Calculated properties

- tetragonal MnCoAl2 in P4/mmm, tetragonal: rVV10 enthalpy of formation -0.40 eV/atom
- orthorhombic FeCN2 in Cmcm, orthorhombic: DFT (PBEsol) net spin moment 0.00 Bohr magnetons per atom
- tetragonal PdAu6Ga in I4/mmm, tetragonal: DFT (PBEsol) bulk modulus B 167 GPa
- Mn4Si7 in P-4c2, +1.6% uniaxial strain along [001]: DFT (PBEsol) (remark: doubtful) mean electronic dielectric constant ε∞ 26.85, direction-averaged n(0) 5.182
- orthorhombic TiNb11 in Immm, orthorhombic: r2SCAN meta-GGA longest Ti–X distance (X = first-shell neighbor) 2.871 Å
- tetragonal Pt5AgSi in P4/mmm, tetragonal: HSE06 hybrid DFT bulk modulus B 215 GPa
- tetragonal TiOF in P41212, tetragonal: WC net spin moment 0.33 Bohr magnetons per atom
- tetragonal Li3SbS4 in I4/mmm, tetragonal, at 6 GPa: DFT (PBEsol) atomic volume 15.6 Å³ per atom